First-principles data

Crystal & System & Theory & Remark & Result \\
\hline
MoOF4* → MoOF3* + F* on Mo(110) precovered with 10.7 NH/nm² & 1.12 nm² cell & rev-vdW-DF2 & the barrier may be too high, as the path starts above the reactants' lowest state; the layer rearranges into a higher form than its reference, and a lower one may exist & Mo-F bond length in the transition state (breaking bond) 2.88 Å; rigid-slab imaginary frequency at the first-order saddle point, given as a positive number 90 cm^-1; Q_ads^TS (Bader, net) -2.02 e; ZPE difference between transition state and initial state -0.01 eV \\
MoF5* + SiH3* → MoF4* + SiH3F* on Mo/Si-terminated t-MoSi2(110) & - & rev-vdW-DF2 & a lower path, on which other bonds change too, may exist & Mo-F bond length in the transition state (breaking bond) 2.07 Å; forming F-Si bond distance at the TS 2.14 Å; rigid-slab imaginary frequency at the first-order saddle point, given as a positive number 133 cm^-1; Q_ads^TS (Bader, net) -1.39 e; ZPE difference between transition state and initial state 0.02 eV \\